Computed values

We ran r2SCAN meta-GGA on ZnSrF6 (P-1, No. 2) and found that its ⟨q_Bader⟩(Sr) is 1.77 e, its ⟨q_Bader⟩(Zn) is 1.57 e and its ⟨q_Bader⟩(F) is -0.56 e. We ran r2SCAN meta-GGA on InCuRh2 (P4/mmm, No. 123) and found that its ⟨q_Bader⟩(Rh) is -0.45 e, its ⟨q_Bader⟩(Cu) is 0.19 e and its ⟨q_Bader⟩(In) is 0.71 e. We ran r2SCAN meta-GGA on Na4Se3S (P3m1) and found that its ⟨q_Bader⟩(Na) is 0.86 e, its ⟨q_Bader⟩(Se) is -0.82 e and its ⟨q_Bader⟩(S) is -0.96 e. When AgY (Pnma, No. 62) is calculated with r2SCAN meta-GGA, the ⟨q_Bader⟩(Y) is 1.59 e and the ⟨q_Bader⟩(Ag) is -1.59 e. We ran r2SCAN meta-GGA on GaCu4Y2Si3 (P-4m2, No. 115) and found that its ⟨q_Bader⟩(Y) is 1.72 e, its ⟨q_Bader⟩(Cu) is -0.53 e, its ⟨q_Bader⟩(Ga) is 0.02 e and its ⟨q_Bader⟩(Si) is -0.45 e. When Sn2Ir3Ti2 (R3m, No. 160) is calculated with r2SCAN meta-GGA, the ⟨q_Bader⟩(Ti) is 1.54 e, the ⟨q_Bader⟩(Ir) is -1.43 e and the ⟨q_Bader⟩(Sn) is 0.61 e. When AlCrF6 (P-31c) is calculated with r²SCAN+U, the ⟨q_Bader⟩(Al) is 2.65 e, the ⟨q_Bader⟩(Cr) is 2.12 e and the ⟨q_Bader⟩(F) is -0.79 e. We ran r2SCAN meta-GGA on In3IrK (Pm-3m, No. 221) and found that its ⟨q_Bader⟩(K) is 0.72 e, its ⟨q_Bader⟩(Ir) is -1.42 e and its ⟨q_Bader⟩(In) is 0.23 e. We ran r2SCAN meta-GGA on BiZr2S (R3m, No. 160) and found that its ⟨q_Bader⟩(Zr) is 1.47 e, its ⟨q_Bader⟩(Bi) is -1.13 e and its ⟨q_Bader⟩(S) is -1.81 e. We ran r2SCAN meta-GGA on GaWRh2 (P4/mmm, No. 123) and found that its ⟨q_Bader⟩(Rh) is -0.69 e, its ⟨q_Bader⟩(W) is 0.80 e and its ⟨q_Bader⟩(Ga) is 0.58 e. We ran r²SCAN+rVV10 on C16H11NO (P-1) and found that its ⟨q_Bader⟩(C) is 0.07 e, its ⟨q_Bader⟩(H) is 0.12 e, its ⟨q_Bader⟩(O) is -1.16 e and its ⟨q_Bader⟩(N) is -1.29 e. We ran r2SCAN meta-GGA on SnGaCo (C2/m, No. 12) and found that its ⟨q_Bader⟩(Co) is -0.45 e, its ⟨q_Bader⟩(Ga) is 0.13 e and its ⟨q_Bader⟩(Sn) is 0.32 e.